With optB86b-vdW on r²SCAN geometries, we obtain for Ag dissolved in Pd2Si (palladium silicide) (P-62m, #189) (chemical potentials bounded by the elemental phases or spontaneous vacancy formation, competing compounds not considered) (remark: the same calculation in r2SCAN missed its lab check) a Pd-rich equilibrium activation enthalpy of diffusion via V_Pd, with its most stable site as the zero of energy of 3.94 eV and a Q (V_Pd mechanism, equilibrium, Si-rich, from the most stable site) of 1.91 eV.